Simulation summary

* InAlSnO5 (space group P21/c): r2SCAN+rVV10 ΔHf -2.27 eV atom⁻¹
* Co2O(PO4) (space group P4_122, no. 91): r²SCAN ΔHf -1.77 eV atom⁻¹
* LuReN3 (100) surface (space group Pnma, no. 62): r²SCAN work function 4.24 eV
* MgBe3O4 (space group I-42m): HSE theoretical smallest valence-to-conduction band separation at the same k-point 7.75 eV, ρ_calc 3.03 g/cm3